First-principles data

r²SCAN predicts that Sc4MgAl3 [P4/mmm] has an average interband ε₂ between 800 and 2500 nm of 19. r2SCAN+rVV10 gives NiP2Se6 [C2] a dE_g/dP of -92.6 meV/GPa, a theoretical band gap volume deformation potential of 2.08 eV, a theoretical hydrostatic deformation potential of the lowest direct gap (dE/d ln V) of 0.75 eV and a bulk modulus of 22.4 GPa. HSE predicts that Li3Mg2O6Os [C2/m] has a theoretical band gap Eg of 2.77 eV. r²SCAN gives CuF6FrSc [Imma] a conduction-band effective mass along a of 8.9 m₀ and an electron effective mass along c of 30 m₀.